Simulation summary

With MS-B86bl, we obtain for Pt₃Ni₅ (space group R3̄m, No. 166) (2.5 GPa) a density of states within about 0.2 eV of the Fermi energy of 0.799 states/eV per atom, a spin polarization near the Fermi level of -56.57 % and a largest local spin magnetic moment μ_spin of 0.947 Bohr magnetons.
Calculations on NaRhF6 (space group R-3) with AM05 (remark: doubtful: the cells may be in different spin or electronic states, so their differences needn't come from the stated change) yield a density of states within about 0.2 eV of the Fermi energy of 0.850 states/eV per atom.
With OFR2, we obtain for FeRh₂Al₃ (space group P4/mmm, No. 123) a density of states within about 0.2 eV of the Fermi energy of 0.443 states/eV per atom.
Calculations on MgScRhPt (space group F4̄3m, No. 216) with WC yield a density of states within about 0.2 eV of the Fermi energy of 0.472 states/eV per atom and an average vF of 4.107 10⁵ m/s.
With DFT-LDA, we obtain for Ti3TaC2N2 (space group R-3m) a density of states within about 0.2 eV of the Fermi energy of 0.347 states/eV per atom.
With r²SCAN, we obtain for SrScAg2Ga2 (space group P-3m1) (+1.5% uniaxial strain along [0001]) a density of states within about 0.2 eV of the Fermi energy of 0.482 states/eV per atom, a strain energy of 1.376 meV/atom and a uniaxial normal stress (compression negative) of 1.286 GPa.
Calculations on HfPd₃Si₄ (space group Pm, No. 6) with r²SCAN yield a density of states within about 0.2 eV of the Fermi energy of 0.310 states/eV per atom.
Calculations on Cr₈Al (space group I4/mmm, No. 139) with MS2 yield a density of states within about 0.2 eV of the Fermi energy of 0.672 states/eV per atom.